Simulation summary

We ran r2SCAN+rVV10 on Mn2Zn5Ba2As2Te4Se2 (P-4m2) and found that its calculated density is 5.69 g/cm³, its energy relative to competing phases is 43 meV atom⁻¹ and its crystal binding energy relative to isolated atoms is 3.32 eV per atom.
We ran r2SCAN+rVV10 on ordered In0.75Al0.25Bi (I-42m) and found that its calculated density is 6.92 g/cm³, its energy relative to competing phases is 8 meV atom⁻¹, its crystal binding energy relative to isolated atoms is 2.76 eV per atom and its DOS(EF) is 0.01 per eV per atom.
When Sc2MgSiO6 (Pbcm) (non-spin-polarized) is calculated with r2SCAN+U, the calculated density is 3.63 g/cm³.
When NiCu2O3 (P-1) is calculated with r2SCAN+U, the calculated density is 6.49 g/cm³ and the energy relative to competing phases is 39 meV atom⁻¹.
When Cu4BiO4 (I4/mmm) is calculated with r2SCAN+rVV10, the calculated density is 8.15 g/cm³, the energy relative to competing phases is 79 meV atom⁻¹, the crystal binding energy relative to isolated atoms is 4.14 eV per atom and the DOS(EF) is 0.16 per eV per atom.
We ran r2SCAN on Sr2Ge2Si (P41212) and found that its calculated density is 4.15 g/cm³, its energy relative to competing phases is -25 meV atom⁻¹, its crystal binding energy relative to isolated atoms is 3.82 eV per atom and its DOS(EF) is 0.19 per eV per atom.
When Ga2C (R-3m) is calculated with r2SCAN, the calculated density is 6.09 g/cm³, the energy relative to competing phases is 472 meV atom⁻¹, the crystal binding energy relative to isolated atoms is 3.96 eV per atom and the DOS(EF) is 0.12 per eV per atom.
We ran r2SCAN+U on MnCuNaGeO4 (I-4) and found that its calculated density is 4.47 g/cm³ and its energy relative to competing phases is 80 meV atom⁻¹.